Computed values

Task: estimate the r2SCAN+rVV10 result for the reaction O-AlMe(OiPr)* + O3 → O-AlMe(OCMe2-OOOH)* (oxidant's insertion; following O-H* + AlMe2(OiPr) → O-AlMe(OiPr)* + CH4; the grafted Al is bonded to one O and one OH of the surface) on hydroxylated α-Al$_2$O$_3$(0001) with 15.3 bridging OH/nm² (A = 1.37 nm² per surface cell) (remark: an electron probably moves on adsorption; its electronic state is in doubt; the surface has already gained unpaired spins).
Answer: ZPE(TS) − ZPE(adsorbed state) -0.09 eV and ZPE correction to the adsorption energy of the unreacted adsorbed state 0.03 eV

Task: estimate the r2SCAN+rVV10 result for the etch step (*O)SiF3 + CF3(g) → *O• + SiF3(CF3)(g) (CF3• breaking the last Si-O back bond, from the Si side; once the site has reacted with 1 HF) on F-covered amorphous SiO$_2$ (4.1 F atoms/nm²) (initial Si site coordination: 3 F at 1.56/1.56/1.57 Å + 1 O at 1.60 Å, A$_{cell}$ = 1.45 nm²) (remark: one patch of a glass that a learned potential made; one site of one small amorphous model; the surface is metastable, as it has a lower form).
Answer: ΔE$_{ZPE}$ for the barrier measured from the adsorbed state -0.04 eV, ΔZPE of the transition state relative to the separated reactants -0.02 eV, ZPE correction to the adsorption energy before reaction 0.02 eV and ZPE correction to the reaction energy (separated reactants → separated products) -0.03 eV